DFT results

Formula; Symmetry; Case; Theory; Remark; Defect formation energy [eV]
GeSi15; P3m1; neutral Si interstitial, 48-atom cell, Ge-rich; MACE-MPA-0 (machine-learned potential); -; 2.62
BaAg2As2; I4/mmm; neutral Ba vacancy, 25-atom cell, from the pure elements; r²SCAN+SOC; doubtful: it includes the strain energy of another functional's geometry; 3.62
PtRuNb₂; P4/mmm; neutral Nb-on-Pt antisite, 32-atom supercell, referenced to the pure elements; PBEsol; -; 1.33
ordered MnSe₀.₅Te₀.₅; Cm; neutral Se vacancy, 32-atom supercell, referenced to the pure elements; PBE; -; 3.85
hexagonal pentatantalum trisilicide; P6₃/mcm; neutral interstitial C atom, Ta-rich limit, 32-atom supercell; BLYP; doubtful: it includes the strain energy of another functional's geometry; -2.70
Sn₂GeSi₃N₈; Imm2; neutral Si-on-Sn antisite, 28-atom supercell, referenced to the pure elements; SevenNet-l3i5 (machine-learned potential); -; -2.98
YAl2; Fd-3m; neutral Y vacancy, 48-atom cell, Y-rich; r²SCAN; -; 2.56
InN; F-43m; neutral O interstitial, 32-atom cell, In-rich; MACE-MPA-0 (machine-learned potential); -; 0.50
ordered In₀.₂₅Ga₀.₇₅Se; P3m1; neutral In self-interstitial, 32-atom supercell, referenced to the pure elements; PBE+D3(BJ); -; 1.96
GeS2; P42/nmc; neutral Ge-on-S antisite, 24-atom cell, S-rich; MACE-MPA-0+D3(BJ) (machine-learned potential); -; 2.23
zincblende gallium(III) phosphide; F4̄3m; neutral P vacancy, P-rich limit, 32-atom supercell; PBEsol; -; 3.59
ordered Na₀.₅Li₁.₅S; Fd3̄m; neutral interstitial F atom, 24-atom supercell, referenced to the pure elements; optB88-vdW; doubtful: it includes the strain energy of another functional's geometry; -2.44
AuSrSi₃; I4mm; neutral Sr vacancy, 25-atom supercell, referenced to the pure elements; PBE; doubtful; 2.95
Sn₂Cu₃Ag₃; Pmm2; neutral Ag vacancy (site 2 of 2), biaxial ε∥ = -0.75%, (100) plane in the ordered lattice's basis, cell size 32 atoms, μi at pure-element values; SevenNet-l3i5 (machine-learned potential); doubtful: it relaxed to a cell whose proportions differ from the given one's by over 8%; -0.06
Al₃GaIn₂N₆; Cm; neutral Al vacancy (site 1 of 3), 36-atom supercell, referenced to the pure elements; PBEsol; -; 9.43
Bi₂LaO₄Cl; P4/mmm; neutral Cl self-interstitial, 32-atom supercell, referenced to the pure elements; PBEsol+D3(BJ); doubtful: it includes the strain energy of another functional's geometry; 1.92
ordered Sn₀.₂Si₀.₃Ge₀.₅; Cm; neutral Sn vacancy, 30-atom supercell, referenced to the pure elements; PET-MAD-S 1.6 (machine-learned potential); -; 2.57
NbTaY₂O₈; C2; neutral O self-interstitial, 24-atom supercell, referenced to the pure elements; r²SCAN; -; 1.51
zinc(II) sulfide; I4̄m2; neutral S vacancy, 32-atom supercell at -1.2% equibiaxial strain parallel to (001), S-rich growth conditions; PBEsol+D3; doubtful: it includes the strain energy of another functional's geometry; 4.64
GaIn₂As₃; I4̄m2; neutral As self-interstitial, 30-atom supercell, referenced to the pure elements; MACE-MPA-0+D3(BJ) (machine-learned potential); -; 2.28
PtMg₂Li; Fm3̄m; neutral Pt vacancy, 32-atom supercell, referenced to the pure elements; PBE; doubtful: it includes the strain energy of another functional's geometry; 2.88
ordered Ta₀.₅Nb₀.₅C; P6̄m2; neutral Ta vacancy, 32-atom supercell, referenced to the pure elements; PBEsol; -; 4.95
Zn₄GeSiO₈; I4̄; neutral O vacancy (next to 1 Si), 28-atom supercell, referenced to the pure elements; PBEsol; -; 4.95
CoCuAl2; P4/mmm; neutral Cu-on-Al antisite, 32-atom cell, from the pure elements; LDA; doubtful: it includes the strain energy of another functional's geometry; 1.10